Calculated properties

We ran r2SCAN + harmonic transition-state theory on a silicon dangling bond with one oxygen and two silicon neighbors close to the interface of a HfO₂/SiO₂ bilayer on Si(001) (model 2) (0.5 Å into the Si from interface 1, the upper (001) face of Si against SiO2, total charge 0, reaction: Si• + HF → Si-F + H) (remark: one path at one site in one model; the released atom ends up bonded, not free; only H's modes are counted, with one too many at the saddle; no tunnelling; not checked against measurements) and found that its kinetic isotope effect on the reverse rate, hydrogen over deuterium (at 125 °C) is 1.3 and its kinetic isotope effect on the reverse rate, hydrogen over deuterium (at 400 °C) is 1.1. When a dangling bond of Ge3≡Ge• type near the Ge(001)/Al₂O₃ interface (0.6 Å into the Ge from interface 2, the lower (001) face of Ge against Al2O3, total charge -1, reaction: Ge-H + H in a bond of the channel → bare Ge + H2) is calculated with r2SCAN + harmonic transition-state theory (remark: one path at one site in one model; the bonds that change differ from those named; the products have a lower arrangement; only H's modes are counted; no tunnelling; not checked against measurements), the kinetic isotope effect on the reverse rate, hydrogen over deuterium (at 125 °C) is 3.4 and the kinetic isotope effect on the reverse rate, hydrogen over deuterium (at 400 °C) is 2.5. When an O vacancy near the interface of amorphous Al2O3 on ZnO(11-20) (5.3 Å into the amorphous Al2O3 from interface 1, total charge +2, reaction: H in the O vacancy + H on a nearby anion → the vacancy + H2) is calculated with r2SCAN + harmonic transition-state theory (remark: one path at one site in one model; only H's modes are counted, with one too many at the saddle; no tunnelling; not checked against measurements), the kinetic isotope effect on the reverse rate, hydrogen over deuterium (at 125 °C) is 1.1 and the kinetic isotope effect on the reverse rate, hydrogen over deuterium (at 400 °C) is 1.2. When a regular O atom near the interface of amorphous SiO2 on rutile SnO2(101) (0.3 Å into the rutile SnO2 from interface 1, total charge +1, reaction: O-H → H on another O, sought towards the channel's middle) is calculated with r2SCAN + harmonic transition-state theory (remark: one path at one site in one model; only H's modes are counted; no tunnelling; not checked against measurements), the kinetic isotope effect on the reverse rate, hydrogen over deuterium (at 125 °C) is 3.6 and the kinetic isotope effect on the reverse rate, hydrogen over deuterium (at 400 °C) is 2.3. When a near-interface Si dangling bond backed by three O, SiO₂ on Si(110) (4.3 Å into the amorphous SiO2 from interface 2, total charge 0, reaction: Si-H + HCl → Si-Cl + H2) is calculated with r2SCAN + harmonic transition-state theory (remark: one path at one site in one model; only H's modes are counted; no tunnelling; not checked against measurements), the kinetic isotope effect on the reverse rate, hydrogen over deuterium (at 125 °C) is 1.8 and the kinetic isotope effect on the reverse rate, hydrogen over deuterium (at 400 °C) is 1.9.